Computed values

1. tantalum niobium molybdenum sulfide TaNbMo<sub>2</sub>S<sub>8</sub> [Imm2, orthorhombic], +2% biaxial strain in the (010) plane, other dimensions held: rev-vdW-DF2 strain energy E<sub>s</sub> 12.20 meV/atom, ⟨σ<sub>∥</sub>⟩ (tension positive) 5.080 GPa
2. Cd<sub>4</sub>SSe<sub>2</sub>Te [P3m1, trigonal], -0.75% biaxial strain in the (0001) plane: GGA-PBE strain energy E<sub>s</sub> 0.931 meV/atom, ⟨σ<sub>∥</sub>⟩ (tension positive) -0.571 GPa
3. In2GaN3 [P-3m1], +0.75% biaxial strain in the (10-10) plane: GFN1-xTB (tight binding) strain energy E<sub>s</sub> 0.951 meV/atom, ⟨σ<sub>∥</sub>⟩ (tension positive) 1.522 GPa
4. WMoO6 [Imma], +1% biaxial strain in the (100) plane, other dimensions held: DFT-LDA strain energy E<sub>s</sub> 4.199 meV/atom, ⟨σ<sub>∥</sub>⟩ (tension positive) 4.761 GPa
5. B2 TiZn [Pm-3m], +1.6% biaxial strain in the (001) plane: WC strain energy E<sub>s</sub> 2.232 meV/atom, ⟨σ<sub>∥</sub>⟩ (tension positive) 1.400 GPa
6. CdZn3STe3 [Pm], +1% biaxial strain in the (001) plane: GGA-PBE strain energy E<sub>s</sub> 1.072 meV/atom, ⟨σ<sub>∥</sub>⟩ (tension positive) 0.689 GPa
7. WMo7Ir5Pt3 [Pm], +2% uniaxial strain along [001], other dimensions held: MACE-MPA-0 (machine-learned potential) strain energy E<sub>s</sub> 8.915 meV/atom, uniaxial stress (+ tensile, − compressive) 9.176 GPa
8. niobium titanium germanide NbTi<sub>3</sub>Ge<sub>4</sub> [Pmmm, orthorhombic], +3% shear strain between [100] and [001]: PET-OMat-S (machine-learned potential) strain energy E<sub>s</sub> 6.468 meV/atom, shearing stress 4.222 GPa
9. InSbNi<sub>2</sub>O<sub>6</sub> [R3, rhombohedral], -3% biaxial strain in the (0001) plane: PET-OMat-S+D3(BJ) (machine-learned potential) strain energy E<sub>s</sub> 20.07 meV/atom, ⟨σ<sub>∥</sub>⟩ (tension positive) -9.747 GPa
10. ordered Mg<sub>0.5</sub>Zn<sub>0.5</sub>O [P4/mmm, tetragonal], -1% uniaxial strain along [100]: GGA-PBE strain energy E<sub>s</sub> 0.742 meV/atom, uniaxial stress (+ tensile, − compressive) -2.378 GPa
11. ordered GaSe<sub>0.5</sub>S<sub>0.5</sub>, freestanding sheet, +1% biaxial strain in its plane: GGA-PBE strain energy E<sub>s</sub> 1.557 meV/atom, average in-plane stress σ<sub>2D</sub> (+ tensile, − compressive) 0.881 N/m
12. strontium calcium titanium oxide SrCaTi<sub>2</sub>O<sub>6</sub> [Cmcm, orthorhombic], -0.75% biaxial strain in the (010) plane: PET-MAD-S 1.6 (machine-learned potential) strain energy E<sub>s</sub> 1.291 meV/atom, ⟨σ<sub>∥</sub>⟩ (tension positive) -2.307 GPa
13. WGeSi [Cm, monoclinic], +2% biaxial strain in the (001) plane: PET-OMat-S (machine-learned potential) strain energy E<sub>s</sub> 13.80 meV/atom, ⟨σ<sub>∥</sub>⟩ (tension positive) 7.300 GPa
14. Rh-Al compound Rh<sub>2</sub>Al<sub>5</sub> [P6<sub>3</sub>/mmc, hexagonal], +1.5% biaxial strain in the (10-10) plane, other dimensions held: PET-MAD-S 1.6 (machine-learned potential) strain energy E<sub>s</sub> 6.542 meV/atom, ⟨σ<sub>∥</sub>⟩ (tension positive) 4.436 GPa
15. ordered ZnSe<sub>0.5</sub>S<sub>0.5</sub> [P3m1, trigonal], +1% uniaxial strain along [11-20]: GGA-PBEsol strain energy E<sub>s</sub> 0.539 meV/atom, uniaxial stress (+ tensile, − compressive) 0.831 GPa
16. Ni-Ag compound NiAg [R-3m, rhombohedral], +3% biaxial strain in the (11-20) plane, other dimensions held: GGA-PBEsol (remark: doubtful: it includes the strain energy of another functional's geometry) strain energy E<sub>s</sub> 62.15 meV/atom